With Boltzmann transport at a constant relaxation time (r²SCAN's bands fitted to HSE06's, with spin-orbit coupling), we obtain for LiCuO2 (C2/m) (temperature: 600, bands: hse06, doping: 21) a Seebeck coefficient with 10²¹ electrons per cm³ at 600 K from the bands alone of -160 μV/K, a conductivity mass with 10²¹ electrons per cm³ at 600 K of 0.98 mₑ, a complexity factor with 10²¹ electrons per cm³ at 600 K of 6.3, a peak power factor with electrons at 600 K for 10 fs of 73.4 μW/(cm K²), a peak power factor with electrons at 600 K for 10 fs along the best axis of 129.4 μW/(cm K²) and a ratio of the best axis's peak power factor with electrons at 600 K to the worst axis's at that doping of 125.2.